With r²SCANh, we obtain for Li$_{4}$O$_{5}$S in #5 a total magnetic moment per atom of 0.0 μ_B/atom.

Calculations on KO$_{6}$Ru$_{2}$Sr in #139 with r2SCAN (remark: the magnetic order is undecided) yield a total magnetic moment per atom of 0.5 μ_B/atom.

With rev-vdW-DF2, we obtain for BrIN$_{2}$Ti$_{2}$ in #59 a total magnetic moment per atom of 0.0 μ_B/atom.

With optB86b-vdW, we obtain for HgSe$_{2}$ in #12 a total magnetic moment per atom of 0.0 μ_B/atom.

Calculations on Ac2HfTiO6 in P21/c with r2SCAN yield a total magnetic moment per atom of 0.0 μ_B/atom.

With PBE, we obtain for hafnium diboride in #166 a total magnetic moment per atom of 0.0 μ_B/atom.

Calculations on CuFeLu$_{2}$O$_{5}$ in #31 with r2SCAN yield a total magnetic moment per atom of 0.0 μ_B/atom.

Calculations on SmTl in #63 with PBE (remark: 4f moments left out) yield a total magnetic moment per atom of 0.0 μ_B/atom.

Calculations on trilithium niobate in #164 with PBEsol yield a total magnetic moment per atom of 0.0 μ_B/atom.

Calculations on magnesite (MgCO3) in R-3c with r²SCAN+rVV10 yield a total magnetic moment per atom of 0.0 μ_B/atom.

With r2SCAN, we obtain for BLiMgN$_{2}$ in #160 a total magnetic moment per atom of 0.0 μ_B/atom.

With r2SCAN, we obtain for AlLiLuPt in #216 a total magnetic moment per atom of 0.0 μ_B/atom.

With r²SCAN+rVV10, we obtain for caesium metaborate in #36 a total magnetic moment per atom of 0.0 μ_B/atom.

Calculations on AcGe in #63 with r2SCAN yield a total magnetic moment per atom of 0.0 μ_B/atom.

Calculations on K$_{2}$NaO$_{4}$V in #37 with r2SCAN yield a total magnetic moment per atom of 0.0 μ_B/atom.

With r2SCAN, we obtain for Fe$_{4}$Li$_{4}$N$_{5}$ in #119 a total magnetic moment per atom of 0.0 μ_B/atom.

Calculations on tricalcium tellurate in #14 with r2SCAN yield a total magnetic moment per atom of 0.0 μ_B/atom.

With r²SCAN+rVV10, we obtain for Rb4Pb2Hf3O7 in P-1 a total magnetic moment per atom of 0.0 μ_B/atom.

With r²SCAN+rVV10, we obtain for Ni$_{3}$RbTe$_{3}$ in #69 (remark: the magnetic order is undecided) a total magnetic moment per atom of 0.2 μ_B/atom.

With rev-vdW-DF2, we obtain for Cl$_{9}$K$_{2}$Ta$_{3}$ in #12 a total magnetic moment per atom of 0.0 μ_B/atom.

With r2SCAN, we obtain for BGaO$_{4}$Pb in #11 a total magnetic moment per atom of 0.0 μ_B/atom.

With PBE, we obtain for rubidium sesquioxide in #220 a total magnetic moment per atom of 0.2 μ_B/atom.

Calculations on GdLu$_{3}$S$_{6}$ in #11 with r2SCAN (remark: the magnetic order is undecided) yield a total magnetic moment per atom of 0.7 μ_B/atom.

With r2SCAN, we obtain for Mo$_{2}$NiO$_{7}$ in #148 (remark: the magnetic order is undecided) a total magnetic moment per atom of 0.2 μ_B/atom.